Simulation summary

Within r2SCAN+rVV10, the reaction Zn-O + H2O → Zn-OH + H-O of one molecule with one Zn-O bond in glassy Zn2SiO4 (at one 2.09 Å bond picked for a low product, with the attacked Zn bonded to 4 O, and the leaving O to 1 Si and 2 Zn at angles of 97° and 137° to the bond, with the molecule beside it, before it reacts) (remark: a learned potential made the glass) is found to have a Bader effective charge of the Zn being attacked of 1.40 e, a q_Bader(leaving O) of -1.48 e, an AIM charge on the oxygen atom from the reactant molecule of -1.28 e and a partial charge (Bader) on the transferred H of 0.65 e.
Within r2SCAN+rVV10, the reaction Zn-O + HF → Zn-F + H-O of one molecule with one Zn-O bond in glassy InGaZnO4 (at one 2.05 Å bond picked for a low transition state, with the attacked Zn bonded to 4 O, and the leaving O to 2 Ga and 2 Zn at angles of 99°, 113° and 126° to the bond, in the product) (remark: a learned potential made the glass; other bonds change too; the molecule falls apart with no barrier) is found to have a Bader effective charge of the Zn being attacked of 1.33 e, a q_Bader(leaving O) of -1.33 e, an AIM charge on the fluorine atom from the reactant molecule of -0.78 e and a partial charge (Bader) on the transferred H of 0.66 e.